Computed values

| crystal | symmetry | theory | remark | average distance between W and its 4 nearest neighbours [angstrom] |
|---|---|---|---|---|
| ordered VMo0.5W0.5O5 | #81 | PBEsol | doubtful | 1.787 |